wolframite-type GaTaO4 (P2/c), +3% biaxial strain in the (001) plane, other dimensions held by GGA-PBEsol (remark: doubtful: two programs disagree under PBEsol) → E_strain 26.87 meV per atom
tetragonal CaTaNO2 (I4/mcm, no. 140) by GGA-PBEsol → ΔEf -2.5 eV per atom
tetragonal Ca4WSnO8 (P4/mmm, no. 123) by r²SCAN → reflectance at 589 nm 7.157 %, real part of the complex refractive index at 589 nm 1.720, imaginary refractive index (589 nm) 0.107, real part of the complex refractive index at 193 nm 2.287, imaginary refractive index (193 nm) 0.583
tetragonal TiMnRh2 (P4/mmm, no. 123) by GGA-PBEsol (remark: not the ground state; doubtful) → c-axis lattice parameter 3.334 Å
TaPt4Al5 (P4/mmm), on the lattice of TaNi4Al5 by r2SCAN-L → DOS within ~0.2 eV of EF 0.290 states/eV per atom
monoclinic C10H8N6 (P21/c, no. 14), under +3.38% shear between [100] and [010] by SCAN0 → calculated minimum direct energy gap 5.202 eV
tetragonal SrAgTeBr (P4/nmm, no. 129) by PBEsol+D3(BJ) → electron effective mass 0.31 m_e
TiSn3Se8, 2D slab, uniaxial strain of +0.75% in the sheet plane, transverse to the shortest primitive vector by MS0 → electron affinity 5.7 eV
monoclinic VTa5C6 (C2/m, no. 12) by PET-MAD-S 1.6 (machine-learned potential) → ΔEf -0.7 eV per atom
Cd6S2SeTe3 (C2/m) by r²SCAN → average volume per atom 25 Å³/atom
hexagonal BaSi4O9 (P-6c2, no. 188) by GGA-PBEsol → K0 140 GPa
Sr2Ga2Bi (Cmmm), +3% biaxial strain in the (001) plane, other dimensions held by HSE → DOS within ~0.2 eV of EF 0.451 states/eV per atom, E_strain 14.26 meV per atom, average in-plane stress (tensile positive) 2.425 GPa
rhombohedral KAlSnPbO6 (R3, no. 146) by LDA → average volume per atom 12 Å³/atom
orthorhombic TaNbN2 (Imm2, no. 44), -1% (001) biaxial strain by GGA-PBEsol (remark: without LO-TO splitting) → highest phonon wavenumber at q = 0 (without LO–TO splitting) 601 cm-1
MgTiCl6 (P3) by evGW0@r2SCAN → calculated band-gap energy 4.8 eV
SrCa4Ag5 (P4/mmm), +0.5% biaxial strain in the (001) plane by PET-OMat-S (machine-learned potential) → E_strain 0.180 meV per atom, average in-plane stress (tensile positive) 0.218 GPa